DFT results

crystal & space group & system & functional & result \\
\hline
chalcopyrite CdGeAs$_{2}$ & - & electrons as charge carriers & HSE06+SOC & S (600 K, doping 1e+18 cm⁻³) -202 μV/K; S (600 K, doping 1e+19 cm⁻³) -75 μV/K \\
MgCrV(PO4)2F2 & P-1 & - & r²SCAN+U & rms displacement u$_{rms}$ of Mg along [100] at T = 298 K 0.082 Å; RMS atomic displacement (Mg, b axis, 298 K) 0.063 Å; rms thermal displacement of Mg atoms parallel to c at 298 K 0.095 Å; rms displacement u$_{rms}$ of Cr along [100] at T = 298 K 0.062 Å; RMS atomic displacement (Cr, b axis, 298 K) 0.056 Å; rms thermal displacement of Cr atoms parallel to c at 298 K 0.070 Å \\